crystal & system & functional & remark & result \\
\hline
hydrogen interstitial near the interface between orthorhombic HfO2(100) and amorphous Al2O3 & 0.2 Å deep in the amorphous Al2O3 measured from interface #1, number of bonds: 1 to O for charge +1 e, 2 to Al for charge -1 e & HSE06 & one site in one model; a metastable level; the H stays a proton, with its electrons on the stack's own atoms; this method missed its lab check & thermodynamic transition level (+1/0) with respect to the valence band maximum of orthorhombic HfO2 5.42 eV; depth of the (+1/0) trap level below the conduction band edge of orthorhombic HfO2 0.61 eV; trap energy E_T − E_V for the +1/0 transition, with respect to the a-Al2O3 valence band 5.07 eV; thermodynamic transition level (+1/0), energy below the conduction band minimum of amorphous Al2O3 0.36 eV \\
vacant O site near the interface of orthorhombic-phase HfO2(100) on amorphous SiO2 & 0.7 Å deep in the o-phase HfO2, relative to interface 1 & TASK & one site in one model; the same calculation in HSE06 missed its lab check & thermodynamic transition level (+1/0) with respect to the valence band maximum of orthorhombic HfO2 4.51 eV \\